First-principles data

With HSEsol, we obtain for chalcopyrite copper gallium sulfide (I-42d) a calculated lowest direct band-gap energy E_dir of 2.243 eV. Measurements on CuGaS2 (I-42d) find a band gap of 2.5 eV (77 K, direct, A transition, E parallel c, wavelength derivative reflectivity). Calculations on VWTa2S8 (Pmm2) with r²SCAN+D3(BJ) yield a formation energy from the elements of -1.17 eV/atom. Calculations on GaZn3InSe6 (R3m) with TPSS yield a calculated electronic band gap of 0.00 eV. With rVV10, we obtain for WNbS3Te (P3m1) (remark: without LO-TO splitting) a highest optical phonon frequency at Γ of 372 1/cm. With PET-OMat-S (machine-learned potential), we obtain for Bi2CaAg4 (R-3m) a Hill shear modulus of 9.26 GPa, a Young's modulus (Voigt–Reuss–Hill average) of 26.22 GPa, an elastic constant C11 of 93.70 GPa, an elastic constant C12 of 46.58 GPa, an elastic constant C13 of 31.32 GPa and an elastic constant C33 of 68.37 GPa. With HISS+SOC, we obtain for GaZr2 (I4/mcm) a DOS near E_F (about ±0.2 eV) of 0.764 states/eV per atom. With PET-OMat-S (machine-learned potential), we obtain for ZnSrP (C2/m) (fixed CaZnP cell) (remark: without LO-TO splitting) a highest optical phonon frequency at Γ of 292 1/cm. With SevenNet-0 (machine-learned potential), we obtain for AgCuBa2N (P4/mmm) a formation energy from the elements of -0.30 eV/atom.